We ran r²SCAN on BaCaLaSbO6 (space group P-1) and found that its electron effective mass is 0.71 m_0.